First-principles data

r2SCAN+rVV10 run on TaRb2I2Br4 (Fmmm) finished: c-axis hole mass m_h,c = 7.6 mₑ, hole effective mass along [010] = 8.2 mₑ
r²SCAN run on LiBS2O8 (Pc) finished: hole effective mass along [10−1] = 48 mₑ
r2SCAN+rVV10 run on TiAgCsCl6 (P312) finished: m_h* (ab plane) = 9.2 mₑ
r2SCAN+rVV10 run on AgGdSe2 (I41md) finished: m_h* (ab plane) = 0.31 mₑ, c-axis hole mass m_h,c = 6.6 mₑ
r²SCAN run on Li4NBr (R-3m) finished: m_h* (ab plane) = 0.99 mₑ
r2SCAN+rVV10 run on LuLi3Br6 (C2) finished: m_h at 7° to the (001) plane normal = 1.1 mₑ, m_h at 7° to [100] = 2.4 mₑ, hole effective mass along [010] = 3.6 mₑ
r2SCAN+rVV10 run on C3H15Cl3MnNO3P (P21) finished: hole effective mass along a = 5.6 mₑ
r2SCAN+rVV10 run on CaSiSe3 (P21/c) finished: effective mass of holes at 4° to the c-axis = 1.2 mₑ, hole effective mass along [010] = 2.4 mₑ, hole effective mass at 4° from the normal to the bc plane = 3.5 mₑ